Compound  Space group  Theory  Remark  Result
tetragonal HfTi2Zn3  P4/mmm  PET-OMat-S (machine-learned potential)  -  Hill-averaged shear modulus GH 48.67 GPa; VRH-averaged elastic modulus E 127.6 GPa; C11 139.5 GPa; C12 99.27 GPa; C13 99.22 GPa; C33 137.8 GPa
tetragonal CoNi3Cu2  P4mm  PET-OMat-S (machine-learned potential)  -  Hill-averaged shear modulus GH 77.36 GPa; VRH-averaged elastic modulus E 202.9 GPa; C11 311.0 GPa; C12 81.98 GPa; C13 149.4 GPa; C33 233.7 GPa
monoclinic Pb4Sn4Se3Te5  Cm  GGA-PBEsol  -  Hill-averaged shear modulus GH 28.52 GPa; VRH-averaged elastic modulus E 71.18 GPa; Hill-averaged Poisson ratio 0.248
Li4MgCdCo2N4  Pm  r2SCAN meta-GGA  not the ground state  Hill-averaged shear modulus GH 65.29 GPa; VRH-averaged elastic modulus E 164.7 GPa; largest single-site spin moment (m_max) 2.384 Bohr magnetons; Hill-averaged Poisson ratio 0.261; longitudinal wave velocity of the polycrystalline aggregate 6.666 km s⁻¹; transverse sound velocity vt of the polycrystalline aggregate 3.792 km s⁻¹